When MgZr2Rh (P4mm) (at 6 GPa) is calculated with PBEsol+DMFT, the largest lasting moment of a d shell in the paramagnet is 0.026 μB, the largest instantaneous moment of a d shell is 1.125 μB and the mass enhancement of the quasiparticles is 1.015.

When AgCr₂BiBr₈ (I422) is calculated with PBEsol+DMFT (remark: not the ground state), the largest lasting moment of a d shell in the paramagnet is 4.050 μB and the largest instantaneous moment of a d shell is 4.115 μB.

When RuIr₃ (P4/mmm) (fixed FeIr₃ cell) is calculated with PBEsol+DMFT, the largest lasting moment of a d shell in the paramagnet is 0.104 μB, the largest instantaneous moment of a d shell is 1.546 μB and the mass enhancement of the quasiparticles is 1.058.

We ran PBEsol+DMFT on FePt2Ni (P4/mmm) (+0.5% biaxial strain in the (001) plane) and found that its largest lasting moment of a d shell in the paramagnet is 2.825 μB and its largest instantaneous moment of a d shell is 2.987 μB.